Simulation summary

MgO [Fm-3m], N on O's site next to a vacancy of Mg, charge -1, spin 1, about C2v symmetry, nucleus: Mg with 5 O at 2.01 to 2.09 Å and 1 N at 2.24 Å, 2.24 Å from the atom with the most spin by HSE06 (remark: the isotropic part lacks core polarization) -> principal ²⁵Mg hyperfine value (smallest in size) 0.45 MHz, principal ²⁵Mg hyperfine value (middle in size) 0.47 MHz, principal ²⁵Mg hyperfine value (largest in size) -2.29 MHz